Computed values

- near-surface diffusion of O deeper into Al/Ir-terminated IrAl(110), 5.9 oxygen adatoms per square nanometer (3 per cell), all left on the surface but the most weakly bound, which moves from its best surface site to its best buried site no deeper than 2.15 Å: r2SCAN+rVV10 + harmonic transition-state theory on rescaled rev-vdW-DF2 geometries and vibrations (remark: not checked against measurements; rough, as the saddle is mainly a motion of other atoms; the saddle leads to a state with another adatom moved) log₁₀ rate constant (s⁻¹) at 200 °C -17.9, log₁₀ rate constant (s⁻¹) at 300 °C -12.6, log₁₀ rate constant (s⁻¹) at 400 °C -8.8
- amorphous phase of In-Ga-Zn-O with 1:4:1 cation stoichiometry, O atom (neighbours Ga at 1.87 Å (which has 4 O), Zn at 2.02 Å (4 O), Ga at 2.15 Å (5 O), Zn at 2.20 Å (4 O)), non-defective cell, melt-quench realization 4, spectrum broadened by 1 eV, photon energies calibrated using the experimental ZnO peak: LAK with a full core hole on r2SCAN geometries (remark: not checked against measurements; a learned potential made the glass) O K-edge absorption intensity at the top of peak 1 of 3 (as a cross section) 1.52 Mb, absolute height of the 2nd of 3 peaks in the oxygen K-edge absorption spectrum 0.67 Mb, O K-edge absorption cross section at the 3rd of 3 peaks 0.44 Mb
- an uncharged 180° domain wall in an NbOI2-type monolayer of NbOClI (Cl and I on alternate bridges, with the metals paired across Cl), started between two pairs of chains, two walls per 4 cells: GGA-PBEsol (remark: not checked against measurements; the wall may be at a saddle, and functionals differ widely) domain-wall energy per unit length (negative when stripes are favoured) -0.03 meV/Å, width of the domain wall from the steepest gradient between rows 4.4 Å, polar displacement ratio u_max/u0 (peak between walls over uniform layer) 0.99
- amorphous InGaO_x (In/Ga = 3/1), O atom (bonded to 2 In and 2 Ga; 2.93 Å from the defect) at an O vacancy with one H 2.6 Å away (charge -1; as H on metal; the missing O was bonded to 3 In; the metals nearest to the vacant site are In at 1.6 Å, In at 2.2 Å, In at 2.5 Å, In at 2.8 Å and Ga at 3.0 Å): HSE06 on r2SCAN geometries (remark: such values missed their lab check; a learned potential made the glass; it may ionize in a larger cell; metals trap two of the electrons, and in HSE06 such forms are almost never as stable as charge +1) oxygen-17 quadrupolar coupling C_Q 3.35 MHz
- CH3CH2I adsorbed on Ir(111) precovered with 2.5 Me-amd per nm², 1.61 nm² cell, Me-amd: N,N'-dimethylacetamidinate: RPBE//rev-vdW-DF2 (remark: the same calculation in rev-vdW-DF2 missed its lab check on clean surfaces; the clean surface's cell may differ in width) change in adsorption energy relative to the clean surface (positive = weaker binding) 0.61 eV
- H_i defect in amorphous In-Si oxide, cation ratio In:Si = 14:1, sample #2, 152 atoms: HISS + transition-state theory with r2SCAN prefactors (remark: a learned potential made the glass; the activation energy is too high, to judge by measurements on In-Ga-Zn oxides) log₁₀(D / cm² s⁻¹) in charge state +1 at 100 °C -17.4, log₁₀(D / cm² s⁻¹) in charge state +1 at 200 °C -14.1, log₁₀(D / cm² s⁻¹) in charge state +1 at 300 °C -11.9, log₁₀(D / cm² s⁻¹) in charge state +1 at 400 °C -10.4
- wurtzite ZnO in P63mc, Cu on Zn's site, net spin 2 μB at charge +1 and 1 μB at charge 0: HISS mass-weighted lattice relaxation ΔQ between the +1 and 0 charge states 1.64 amu^½ Å, largest atom displacement on changing charge state, +1/0 0.14 Å
- the reaction (CH3)3CNH2* → (CH3)3CNH* + H* on Mo(110) precovered with 1.7 PhEt per nm², 1.75 nm² cell, PhEt: ethylbenzene: rev-vdW-DF2 (remark: this method missed its lab check on clean surfaces' barriers; the barrier may be too high, as the path starts above the reactants' lowest state; the layer rearranges into a higher form than its reference, and a lower one may exist; the search may have missed a lower arrangement of the layer; the clean surface's cell may differ in width) ETS(covered) − ETS(clean), both relative to the gas phase 0.45 eV